Zr2Nb5Pb (P4/mmm); isotropic Eliashberg theory in r²SCAN; isotropic Eliashberg Tc: 8.7 K
ScMo2C2H (Imm2), (105) surface; r2SCAN; surface energy per unit area: 1.80 J/m^2
K2LiAgTeSe (P4/nmm); r2SCAN; shear modulus: 14 GPa; Young's modulus of elasticity: 35 GPa
KBaPbTaO6 (F-43m); HSE06; net spin moment: 0.00 μB per atom
LiTi3N4 (Pm-3m); r2SCAN; spin polarization of the current (negative for minority spin): 0.00 %; minimum plasma energy ħω_p over all directions: 4.77 eV; largest plasma energy ħω_p along any direction: 4.77 eV; ρλ product: 15.9 10⁻¹⁶ Ω m²; resistivity times electron mean free path along the axis where the product is smallest: 15.9 10⁻¹⁶ Ω m²; ρ0λ along the worst transport axis: 15.9 10⁻¹⁶ Ω m²
Ba3CoN3 (P63/m); HSE06; calculated Eg: 0.32 eV
Be2SiO4 (beryllium silicate) (I-4), temperature: 300; r2SCAN; lattice contribution to the c-axis thermal conductivity at room temperature from Boltzmann transport theory at the r2SCAN level: 78.05 W m-1 K-1
W6Mo (R-3m), (0001) surface; r²SCAN+D4; surface energy per unit area: 3.98 J/m^2